Computed values

- amorphous La2Si2O7, reaction La-O + HBr → La-Br + H-O of one molecule with one La-O bond, at one 2.52 Å bond picked as typical, with the attacked La bonded to 8 O, and the leaving O to 1 Si and 3 La at angles of 96°, 113° and 125° to the bond, in the product: r²SCAN+rVV10 (remark: a learned potential made the glass; other bonds change too; the molecule falls apart with no barrier; the attacked bond doesn't fully break) attacked-La Bader charge 2.23 e, Bader charge q(O) of the leaving atom -1.50 e, Bader charge on the Br atom of the molecule -0.68 e, partial charge (Bader) on the transferred H 0.66 e